With PBEsol on HSE06 geometries, we obtain for the H–C complex (Hᵢ–C_Al) in α-aluminum oxide (charge +1, spin 1/2, about C1 symmetry, nucleus: Al with 6 O at 1.82 to 2.22 Å, 3.23 Å from the atom with the most spin) (remark: this charge is never the stable one) a ²⁷Al nuclear quadrupole coupling constant (NQCC) of 5.38 MHz and a N↑ − N↓ in the atom's Voronoi cell of 0.008 electrons.
Calculations on a C-for-Al substitution (CAl) in wurtzite aluminum nitride [P6₃mc] (charge 0, spin 1/2, about Cs symmetry, nucleus: Al with 4 N at 1.87 to 1.94 Å, 2.76 Å from the atom with the most spin, mean of 2 alike) with r²SCAN on HSE06 geometries (remark: the sign means little, as η is near 1) yield a ²⁷Al nuclear quadrupole coupling constant (NQCC) of -3.88 MHz.